## ErHS in P-6m2, temperature: 300, grain: 20
HSE06 results
BTE-predicted c-direction phonon thermal conductivity κph at room temperature in HSE06: 20.95 W/m·K

## ZnGaON in R3m, temperature: 300, grain: 20
HSE06 results
BTE-predicted c-direction phonon thermal conductivity κph at room temperature in HSE06: 56.60 W/m·K